Calculated properties

## H-capped Ge(111) surface, one H per top-layer Ge atom, reaction Ge-H* + Si2Cl6 → Ge-Si(SiCl3)Cl2* + HCl (ligand exchange on a hydrogen-ended surface; SiCl3 = trichlorosilyl), 1.25 nm² cell
RPBE//r2SCAN+rVV10 results
remark: not checked against measurements
E$_{ads}$ before reaction (negative = bound): 0.37 eV
energy change on going from the separated reactants to the separated products: 1.06 eV
reaction energy ΔE, separated reactants → adsorbed products (before desorption): 1.10 eV
E$_{des}$ (product): -0.04 eV

## hydroxylated α-cristobalite SiO$_{2}$(101) (single silanols, 4.9 OH/nm²), reaction O-SiH(NMe2)2* + H2O → O-Si(NMe2)2(OH)* + H2 (co-reactant's ligand exchange; following O-H* + SiH(NMe2)3 → O-SiH(NMe2)2* + HNMe2; the grafted Si is bonded to one O of the surface), 1.63 nm² cell
r2SCAN+rVV10 results
remark: not checked against measurements
adsorption energy E$_{ads}$ of the reactant (negative = exothermic): -0.70 eV
final-state energy with the by-product desorbed, referenced to the isolated reactants: -1.12 eV
reaction energy from separated reactants to separated products at the most favorable site found: -1.30 eV
ΔE (separated reactants → adsorbed products, before desorption): -0.75 eV

## Si(100)-(2×1), with one F on each dimer atom, etch step Br2(g) → Br (on a further Si) + Br (on a further Si), with the surface's Si-Si parted (the first reaction of Br2 near the Si-Si back bond of (*Si)SiF3; once the site has reacted with 2 F2), 1.18 nm² cell
HSE06-D3(BJ)//r2SCAN+rVV10 results
remark: not checked against measurements
adsorption energy E$_{ads}$ before reaction (negative = exothermic): -0.27 eV
ΔE (separated reactants → product): -2.76 eV

## β-phase Si$_{3}$N$_{4}$ (0001) surface functionalized with NH$_{2}$ at 6.0 groups/nm² and NH at 6.0 groups/nm², etch step (*N)2(*NH)Si(SH) + HCl(g) → (*N)2(*NH)SiCl + H2S(g) (HCl replacing SH), 1.50 nm² cell
HSE06-D3(BJ)//r2SCAN+rVV10 results
remark: not checked against measurements; a proton is already shared or passed in the adsorbed state
adsorption energy E$_{ads}$ before reaction (negative = exothermic): -1.01 eV